Crystal, System, Method, Zr-N Wiberg bond order (bond to the leaving group), Intrinsic atomic orbital charge on the central Zr [e], Intrinsic atomic orbital charge on the leaving N [e]
the second transition state in the aqueous cleavage of the Zr-N bond of ZrF3-NH2 (a cluster model of the oxidised surface of a nitride of Zr) by HCl, "3 further explicit waters, etchant at 1 mol/L, its parts already together, a path on which the metal first binds the new group; at this point: Zr-N breaks and H transfer", ωB97M-V/SMD//B3LYP-D4, 0.10, 1.77, -0.85